Calculated properties

With r2SCAN+rVV10, we obtain for the band of the N-N stretch of NH2 bonded to N (mixed with the skeletal bend at Mo bonded to four F and two N; one mode per cell) at the reacting site after the step N-MoF5* + N2H4 → N-MoF4(NHNH2)* + HF (earlier: MoF6 binds at N-H and loses F as HF; one surface proton had also moved) on β-Si3N4(0001) with surface densities of 6.0 nm⁻² for NH2 and 6.0 nm⁻² for NH (in-plane cell area of 1.5 nm²) (remark: the product may have lower forms) an average interatomic distance in the bonds that stretch of 1.379 angstrom, a Cartesian force constant of the bonded pair projected onto the bond axis of 26.5 eV/Å² and a fraction of the band's vibrational character from the assigned motion of 51 %. Calculations on Sm substituting for Hf at the 180° domain wall on (010) in ferroelectric orthorhombic (Pca2_1) Hf0.5Zr0.5O2 (wall propagation by O passage through the cation plane, tetragonal mode flipped with zero polar-layer shift (local Pbca stacking), (001)-layered cations, defect charge -1, located at (0, 0, 0) of the nonpolar prototype cell, areal defect density 1/(53 Å²)) with HSE06 on r2SCAN+rVV10 geometries (remark: not checked against measurements; uncorrected for its images' field, which can attract the wall) yield an Eb (wall step through the defect, easier direction) of 0.934 eV, an activation energy for the domain wall to step through the defect (harder direction) of 0.982 eV, a largest overall uphill energy for the domain wall to get past the defect, easier of the two directions of 0.934 eV and a largest overall uphill energy for the domain wall to get past the defect, harder of the two directions of 0.983 eV. Calculations on the reaction P=O + H2O → P(OH)-OH of one molecule with one P=O bond in borophosphosilicate glass with three B and two P to 14 Si (modelled as Si28B6P4O75) (at one 1.45 Å bond picked as typical, with the attacked P bonded to O at 1.45, O at 1.56, O at 1.57 and O at 1.61 Å, and the double bond's O to 1 P, at the transition state) with r2SCAN+rVV10 (remark: the glass is a bond-switching model) yield a q_Bader(attacked P) of 3.70 e, a partial charge on the double bond's oxygen from Bader analysis of -1.41 e, a Bader charge on the O atom of the molecule of -1.27 e and a Bader charge of the transferred hydrogen of 0.64 e. With ωB97M-V//r2SCAN+rVV10, we obtain for SiMe3Cl adsorbed on bare monoclinic HfO2(-111) (coverage 0.76 per nm², reacted: split into SiC3H9 (on O) and Cl (on Hf), 1 Si-Cl bond opened) (remark: not checked against measurements; other products may be lower) a ΔE_ads, reactive, from the gas phase (exothermic < 0) of -2.69 eV. Calculations on the gas-phase dissociative electron attachment e⁻ + Si(NCO)4 → Si(NCO)3⁻ + NCO with B2GP-PLYP-D3(BJ)//ωB97X-D3(BJ) (remark: not checked against measurements) yield a thermochemical threshold Eth(0 K) of 2.61 eV. Calculations on CH3C(C)C(CH3)CHO(a) → CH3C(C)C(CH3)CO(a) + H(a) on the Ru(10-15) facet with harmonic transition-state theory on rev-vdW-DF2 (remark: this method missed its lab check on barriers) yield a log10 kf(200 °C) in s⁻¹ of 8.2, a log10 kf(300 °C) in s⁻¹ of 9.1, a log10 kf(400 °C) in s⁻¹ of 9.8 and a common logarithm of the rate constant of the back reaction in s⁻¹ per site, at 300 °C and unit coverages of 4.2. With ωB97M-V/SMD//B3LYP-D4, we obtain for the aqueous-phase Si-Si bond-breaking reaction of HF2⁻ with the Si(OH)-Si dimer of a nine-atom Si(100) cage saturated with hydrogen (a cluster model of silicon) (3 additional explicit H₂O, etchant at 1 mol L⁻¹, associative reaction path) (remark: this method missed its lab check) a ΔEel(separated reactants → product complex) of -133.4 kJ mol⁻¹. With r2SCAN-D4//ωB97M-V, we obtain for the gas-phase reaction AlMeCl2 + H2O → AlMeCl(OH) + HCl (remark: not checked against measurements; the saddle lies below the separated products; the reactants first form a complex; the barrier from the reactants' complex may be much higher) an enthalpy of activation, ΔH‡, at T = 298 K for a single step, with separated reactants as the zero of enthalpy of -22.0 kJ mol⁻¹. With LAK on r2SCAN geometries, we obtain for an O atom (bonded to 2 In and 2 Ga; 2.97 Å from the defect) at an O vacancy holding two H (charge +2; as one H on metal and a hydroxyl; the missing O was bonded to 4 Ga; nearest metals Ga at 1.8 Å, Ga at 2.0 Å, Ga at 2.2 Å, Ga at 2.2 Å and Ga at 3.3 Å) in amorphous In-Ga oxide (In:Ga = 1:2) (remark: such values missed their lab check; a learned potential made the glass) a ¹⁷O quadrupole coupling C_Q (eQV_zz/h) of -1.72 MHz. Calculations on orthorhombic GeNi2P [Pbcm] (r2SCAN-optimized geometry, lattice parameters a > b > c) with hybrid DFT (HSE06) yield a ρλ along the a axis at constant λ of 13.2 ×10⁻¹⁶ Ω m², a ρλ along the b axis at constant λ of 9.58 ×10⁻¹⁶ Ω m², a product of bulk resistivity and electron mean free path for current along c, with constant mean free path of 9.83 ×10⁻¹⁶ Ω m² and a resistivity × mean free path (constant MFP, based on direction-averaged conductivity) of 10.7 ×10⁻¹⁶ Ω m². Calculations on a single boron solute atom on a substitutional site 2.4 Å below the (111) surface of aluminum (boron relaxes away from the ideal site) with r2SCAN+rVV10 on rescaled rev-vdW-DF2 geometries (remark: the same calculation in rev-vdW-DF2 missed its lab check on pure metals; a whole plane shifted sideways, so it may depend on the slab's size; metastable, as a structure with a displaced host atom lies lower) yield an E_subst for B replacing Al, with μ(B) = E(BH3, gas) − (3/2)E(H2, gas) and μ(Al) = E(solid Al) per atom of 0.95 eV and an impurity segregation energy, E(this site) − E(same site type 4.7 Å deep) of -0.09 eV. With r2SCAN+rVV10//rev-vdW-DF2, we obtain for incoming H atom adsorbed on Mo(110) with 7.1 CH3 per nm² already on the surface (in-plane cell area 1.12 nm²) (remark: the same calculation in rev-vdW-DF2 missed its lab check on clean surfaces) a formation energy relative to H2(g) of -0.70 eV and a change in adsorption energy relative to the clean surface (positive = weaker binding) of 0.12 eV. With RPBE on rescaled r2SCAN geometries, we obtain for one F atom captured by the Mo monovacancy in cubic trimolybdenum silicide (Mo3Si) [Pm-3n] (F adjacent to 3 Mo and 3 Si, including the cost of creating the Mo vacancy, relative to gas-phase F2 and pure molybdenum) (remark: not checked against measurements) an E_sol (no ZPE) of 1.22 eV and a solution energy including r2SCAN zero-point energy of 1.24 eV. Calculations on an O atom (bonded to 2 In and 1 Zn; 3.13 Å from the defect) at an O vacancy holding one H (charge -1; as H on metal; the missing O was bonded to 3 Ga; nearest metals Ga at 1.9 Å, Ga at 2.4 Å, Ga at 2.5 Å, Ga at 2.7 Å and Zn at 3.4 Å) in amorphous InGaZnO4 quenched at 3 K/ps with DFT (r2SCAN) (remark: not checked against measurements; a learned potential made the glass; it may ionize in a larger cell; metals trap two of the electrons, and in HSE06 such forms are almost never as stable as charge +1; without the cell's charged background, about 0.2 eV higher per unit of positive charge; with the core hole its sign may differ) yield an initial-state O 1s binding energy relative to the average for oxygen in the defect-free film of -0.33 eV and an initial-state O 1s core-level shift (CLS) from the same atom's binding energy in the pristine structure of -0.09 eV. With r2SCAN-D4//ωB97X-D3(BJ), we obtain for the gas-phase dissociative electron attachment e⁻ + FeCpH(CO)2 → FeH(CO)2⁻ + Cp (remark: not checked against measurements; the double hybrid and the other functionals disagree) a thermochemical threshold Eth(0 K) of 2.43 eV. With PBE0-D3(BJ)//ωB97X-D3(BJ), we obtain for the gas-phase dissociative electron attachment e⁻ + Al(C5Me5) → Al⁻ + C5Me5 (remark: not checked against measurements) a thermochemical threshold Eth(0 K) of 3.23 eV. Calculations on amorphous Ta39Al14N47 (nspin = 1, connectivity from covalent radii with 0.45 Å tolerance on their sum) with DFT (r2SCAN) (remark: a learned potential made the glass) yield a mean number of Al nearest neighbors per Al atom of 1.04, a mean number of nitrogen atoms coordinating each aluminum atom of 3.17, a mean number of tantalum atoms coordinating each aluminum atom of 4.94, a mean number of aluminum atoms coordinating each nitrogen atom of 0.97, a mean number of tantalum atoms coordinating each nitrogen atom of 3.74 and a mean number of aluminum atoms coordinating each tantalum atom of 1.80. Calculations on one Cl2 molecule on free-standing monolayer h-BN with a ten-atom hole (two fused rings) whose 8 rim atoms each carry one H (the relaxed defect's two sides differ, and one is called the upper) with HSE06-D3(BJ) on r2SCAN+rVV10 geometries (remark: r2SCAN+rVV10 missed its lab check on the few such cases measured; the molecule can also react with the sheet; partly strain, at r2SCAN+rVV10's lattice constant) yield a permeation transition-state energy relative to the gas phase of 0.247 eV, a barrier to pass through the sheet from its physisorption well on the upper side of 0.45 eV and a maximum energy along the penetration path relative to the in-pore well of 0.127 eV. With DFT-PBEsol, we obtain for orthorhombic LaZn2 [Imma] (DFT-r2SCAN optimised structure, a0 < c0 < b0) a ρλ along the a axis at constant λ of 13.7 ×10⁻¹⁶ Ω m², a ρλ along the b axis at constant λ of 13.0 ×10⁻¹⁶ Ω m², a product of bulk resistivity and electron mean free path for current along c, with constant mean free path of 15.8 ×10⁻¹⁶ Ω m² and a resistivity × mean free path (constant MFP, based on direction-averaged conductivity) of 14.1 ×10⁻¹⁶ Ω m². Calculations on Fe single atom on free-standing 1H-phase MoS2 monolayer with one Re dopant occupying one Mo site with rev-vdW-DF2 on r2SCAN+rVV10 geometries (remark: not checked against measurements) yield a penetration barrier through the sheet from the landing site of 1.85 eV. Calculations on a C(i) center in α-aluminum oxide [R-3c] (charge +1, spin 1/2, about C1 symmetry, nucleus: O with 1 C at 1.37 Å and 3 Al at 1.85 to 2.02 Å, 1.37 Å from the atom with the most spin) with r2SCAN on HSE06 geometries (remark: this charge is never the stable one; in a test radical the isotropic part was over 25% off the all-electron value) yield an isotropic part of the ¹⁷O hyperfine tensor of -16.3 MHz and an A_dip(¹⁷O) (A∥ = A_iso + 2A_dip) of -13.4 MHz. With DFT (r2SCAN), we obtain for a Zn(Si) center in sinoite (disilicon dinitride oxide) (ground-state configuration in each charge state) (remark: the supercell may bias an open shell's anisotropy; not checked against measurements) an algebraically smallest eigenvalue of Pij, the elastic dipole tensor, in the 0 charge state (positive if the crystal expands) of 2.6 eV, a median of the three elastic dipole tensor eigenvalues for the defect with charge 0 (positive when the crystal tends to expand) of 8.7 eV and a largest principal value of the elastic dipole tensor in charge state 0 (positive for lattice expansion) of 9.9 eV. Calculations on the reaction HfCl4 → HfCl3* + Cl* on (0001)-oriented wurtzite ZnO with a hydroxyl-terminated surface carrying 5.6 bridged OH groups/nm² (A = 1.08 nm² per cell) with r2SCAN+rVV10 (remark: the polar slab has an unscreened field) yield a Hf–O bond length of the newly formed bond in the product of 2.06 angstrom and a Cl–Zn bond length of the newly formed bond in the product of 2.48 angstrom. Calculations on a Nb atom (bonded to 4 N) of gaseous (tert-butylimido)tris(diethylamido)niobium (Nb(NtBu)(NEt2)3) (free molecule) with RPBE ΔSCF on r2SCAN+rVV10 geometries (remark: its lab check passed, but lacked some of these elements; its calibration, in a metal, may not carry over; less sure for a transition metal in a compound) yield a Nb 3d5/2 XPS binding energy on the vacuum scale with single-line experimental calibration of 209.39 eV.